Computed values

extra N atom at an interstitial site near the SiO2/Si3N4 interface, 1.1 Å into the amorphous SiO2 from interface 2, bonded to 1 N + 1 Si at charge +1, bonded to 3 Si at charge -3 / r2SCAN (remark: one site in one model; its depth differs with its charge; the same calculation in HSE06 missed its lab check) / ε(+1/-1) − E_VBM, a-Si3N4 0.00 eV
H interstitial near the amorphous Al2O3/amorphous Si3N4 interface, 4.0 Å into the amorphous Si3N4 from interface 2, bonded to 1 N at charge +1, bonded to 1 N at charge -1 / TASK (remark: one site in one model; one charge is only metastable; the H stays a proton, with its electrons on the stack's own atoms; the same calculation in HSE06 missed its lab check) / ε(+1/0) − E_VBM, a-Si3N4 4.94 eV / ε(0/-1) − E_VBM, a-Si3N4 -0.35 eV